Calculated properties

Crystal, System, Functional, Remark, Result
"4H-SiC:Be (P63mc, [Be] = 3.0×10²¹ cm⁻³, 6.25% of Si sites)", "neutral-dopant supercell, h-site adjacent to 4 C atoms, cell held at the pristine r2SCAN lattice, point symmetry 3m at the site", DFT (r2SCAN), "not checked against measurements; another form is close in energy, and other methods may prefer it", average Be nearest-neighbor distance 1.927 Å; d_min(Be–NN) 1.773 Å; longest first-neighbour distance around the beryllium atom 1.978 Å; Be off-center displacement 0.12 Å; net magnetisation per impurity atom 0.46 μ_B; mean nearest-neighbour distance at the substitution site in the pristine host 1.888 Å
heavily Be-doped GaAlAs₂ (P-4m2) with 6.25% substitution on the Al sublattice (6.8×10²⁰ cm⁻³), "atomically ordered alloy, regular array of charge-neutral dopants, local symmetry -42m, undoped lattice constants from r2SCAN", DFT (r2SCAN), not checked against measurements, average Be nearest-neighbor distance 2.301 Å; Be off-center displacement 0.00 Å; mean nearest-neighbour distance at the substitution site in the pristine host 2.454 Å